First-principles data

tetragonal TiWO5 (space group I4mm), in the SnWO5 lattice by LDA+U (remark: doubtful) → electron effective mass 0.40 m_0